DFT results

Compound  Space group  Theory  Transverse acoustic velocity vT in polycrystalline form [km/s]  Elastic-constant Debye temperature TD [K]
ordered MoTa1.5Nb0.5AlC3  Pm  PET-MAD-S 1.6 (machine-learned potential)  2.341  349.0
AgZnCdGaTe4  Pm  PBEsol  1.626  174.1
Co-Ni-Pt compound Co21Ni2Pt  Immm  SevenNet-l3i5 (machine-learned potential)  2.747  409.1
Cr6N2AsP  I-42m  PET-OMat-S (machine-learned potential)  3.847  575.9
Ta3MoC4  Pm-3m  PET-MAD-S 1.6 (machine-learned potential)  3.308  494.6
Ga4Si2TeSe  I-4  r2SCAN  2.825  321.7
Pd2Cu4Ag  Cm  EAM (force field)  1.684  237.6
Pt2Pd10AsP  I4/mmm  PET-MAD-S 1.6 (machine-learned potential)  2.077  280.2
AlGaSe3 (aluminum gallium selenide)  Cc  PET-MAD-S 1.6 (machine-learned potential)  2.141  233.1
InGa2B2N5  P1  PET-OMat-S (machine-learned potential)  4.642  718.2
MnCo5Ga2  I4/mmm  r2SCAN  3.311  485.2
Fe-Co-Ni-Pd compound FeCo2NiPd  P-1  EAM (force field)  2.351  343.6
ordered K0.5Rb1.5NaIrBr6  Cm  PET-MAD-S 1.6 (machine-learned potential)  1.195  123.4
La4FeRuRh2Ge8  Cm  PET-OMat-S (machine-learned potential)  2.349  285.4
Bi6Cu2SiGeSe14  P3  MACE-MPA-0 (machine-learned potential)  1.288  141.5
Zn4CuAg3  R-3m  SevenNet-0 (machine-learned potential)  1.166  157.7